Simulation summary

According to rev-vdW-DF2, the band of the Si-O stretch of OH bonded to Si (mixed with the bend of OH bonded to Si; one mode per cell) at the reacting site after the step Hf-O-H* + SiH3(NiPr2) → Hf-O-SiH3* + HNiPr2 (earlier: HfCl4 binds at O-H and loses Cl as HCl, then H2O replaces the grafted group's Cl with OH, releasing HCl (three times)) on low-cristobalite SiO2(101) (single-silanol coverage: 4.9 nm⁻²) (1.6 nm² supercell) (remark: the product may have lower forms) has an average bond length for the stretching mode of 1.629 Å.
According to DFT (PBEsol), the band of the Si-C stretch of CH bonded to C and Si (mixed with the motion of the slab's own bonds; 2 modes per cell) at the reacting site after the step C2H2(g) → C2H2* (at the two atoms of one dimer (bare Si and bare Si)) on otherwise H-covered Si(001)-2×1 (2.4 nm² cell) (remark: the product may have lower forms) has an average bond length for the stretching mode of 1.901 Å.
At the DFT (PBEsol) level, the band of the antisymmetric C-H stretch of CH3 bonded to N (2 modes per cell) at the reacting site after the step N-H* + SiMe3(NMe2) → N-SiMe2(NMe2)* + CH4 on β-Si3N4(0001) with 6.0 NH2 and 6.0 NH per nm² (1.5 nm² cell) (remark: the product may have lower forms) shows an average bond length for the stretching mode of 1.103 Å.
At the rev-vdW-DF2 level, the band of the Hf-Cl stretch of Cl bonded to Hf (2 modes per cell) at the reacting site after the step O-H* + HfCl4 → O-HfCl3* + HCl on hydroxylated monoclinic HfO2(001), with 7.6 bridging OH per nm² (1.1 nm² cell) (remark: the product may have lower forms) shows an average bond length for the stretching mode of 2.398 Å.
At the DFT (PBEsol) level, the band of the antisymmetric C-H stretch of CH3 bonded to O (one mode per cell) at the reacting site after the step O-H* + Hf(MeCp)2Me(OMe) → O-Hf(MeCp)2(OMe)* + CH4 on hydroxylated α-Al2O3(0001) surface with 15.3 bridging OH groups per nm² (1.4 nm² supercell) (remark: the product may have lower forms) shows an average bond length for the stretching mode of 1.107 Å.
According to DFT (PBEsol), the band of the symmetric Si-C stretch of CH3 bonded to Si (one mode per cell) at the reacting site after the step O-H* + SiMe3(NMe2) → O-SiMe3* + HNMe2 on Ge(100)-2×1 saturated with one OH and one H per dimer (OH groups aligned on one side of the row) (1.3 nm² supercell) (remark: the product may have lower forms) has an average bond length for the stretching mode of 1.868 Å.